## Zr7Ru3 [P63mc]
r2SCAN results
product of resistivity and electron mean free path along the least favourable axis: 25.9 ×10⁻¹⁶ Ω m²